Formula  System  Theory  Remark  Energy relative to AcB CaB stacking [meV per unit cell]
bilayer of BiTeI (Te-Bi-I from the bottom) on BiTeI (I-Bi-Te from the bottom) midway between AcB CaB and AcB AbC stacking  stacking listed bottom to top, anions in uppercase  HSE06-D3(BJ) on r2SCAN+rVV10 geometries  not checked against measurements; sensitive to the layer spacing, which this method didn't relax  45.47